ordered Ba0.5Sr0.5RuO3 (Imm2, No. 44) by GGA-PBE => longest O bond length in the first coordination shell 2.027 Å
Li2GaAlO4 (Pc), +3% biaxial strain in the (001) plane by GGA-PBEsol => longest O bond length in the first coordination shell 2.079 Å, strain perpendicular to the (001) plane -1.962 %
Nb2RuIrO8 (Cmmm, No. 65), under uniaxial strain of +3% in the [010] direction by GGA-PBE => longest O bond length in the first coordination shell 2.097 Å, avg. transverse strain ε_T -0.430 %
beta-zinc pyrovanadate, under an applied pressure of 6 GPa by GGA-PBE => longest O bond length in the first coordination shell 1.757 Å, ΔV/V -8.400 %